Calculated properties

Q: What does r²SCAN give for rhombohedral SnZrNi2O6 (R3, rhombohedral) (remark: not the ground state)?
A: The calculated width of the largest electronic gap close to EF is 2.310 eV and the calculated E_LUMO − E_HOMO is 2.310 eV.

Task: estimate the HSE result for substitutional O on the F site (3-fold site) in trigonal ThNa2F6 (P321, trigonal) (1 out of 18).
Answer: calculated width of the largest electronic gap close to EF 3.829 eV, calculated E_LUMO − E_HOMO 3.829 eV, total spin magnetic moment of the cell 1 μ_B and max. atomic spin moment ms 0.905 μ_B

Q: What does DD-RSH-CAM give for In substituting for Ga (site 4 of 6) in Ga2PSb (P1) (1 in 12)?
A: The calculated width of the largest electronic gap close to EF is 0.624 eV and the calculated E_LUMO − E_HOMO is 0.624 eV.

Task: estimate the r²SCAN+rVV10 result for substitutional Zn on the Cu site in rhombohedral CuYF6 (R-3, rhombohedral) (1 out of 4).
Answer: calculated width of the largest electronic gap close to EF 5.436 eV and calculated E_LUMO − E_HOMO 0.000 eV

Q: What does DSH give for substitutional In on the Cd site in rhombohedral SnCr2CdO6 (R3, rhombohedral) (1 out of 4) (remark: doubtful: the moment doesn't fit the electron count, so bands are partly filled on this k-mesh)?
A: The calculated width of the largest electronic gap close to EF is 3.511 eV, the calculated E_LUMO − E_HOMO is 0.000 eV, the total spin magnetic moment of the cell is 24.75 μ_B and the max. atomic spin moment ms is 3.007 μ_B.

Q: What does DFT-LDA give for I substituting for Se (site 2 of 3) in monoclinic As2Se3 (P21/c) (1 in 24)?
A: The calculated width of the largest electronic gap close to EF is 0.576 eV and the calculated E_LUMO − E_HOMO is 0.092 eV.
Experiment gives undoped As2Se3 (P21/c) a band gap of 1.8 eV.

Q: What does HISS give for a neutral vacancy on the Pt sublattice in a sheet of PtAcI (24-atom supercell)?
A: The calculated width of the largest electronic gap close to EF is 0.212 eV and the calculated E_LUMO − E_HOMO is 0.212 eV.

Q: What does DD-RSH-CAM give for monoclinic La3NOS2 (C2/m, monoclinic)?
A: The calculated width of the largest electronic gap close to EF is 3.369 eV and the calculated E_LUMO − E_HOMO is 3.369 eV.

Q: What does r²SCANh give for substitutional Zn on the In site (next to 1 P and 3 S) in monoclinic In5P3S3 (Pm, monoclinic) (1 out of 15) (remark: doubtful)?
A: The calculated width of the largest electronic gap close to EF is 1.146 eV.

Q: What does MGGAC give for a neutral Cs interstitial in Cs2SiH6 (P-3m1) (54-atom cell)?
A: The calculated width of the largest electronic gap close to EF is 3.136 eV and the calculated E_LUMO − E_HOMO is 0.000 eV.

Task: estimate the HSE result for triclinic Ag2Ba2Se3 (P-1, triclinic).
Answer: calculated width of the largest electronic gap close to EF 2.030 eV and calculated E_LUMO − E_HOMO 2.030 eV

Task: estimate the HSE result for cubic TiAu3NaTe4 (P-43m, cubic).
Answer: calculated width of the largest electronic gap close to EF 1.454 eV and calculated E_LUMO − E_HOMO 1.454 eV